BaBPO5 (P3121); r2SCAN; net magnetization 0.00 Bohr magnetons per atom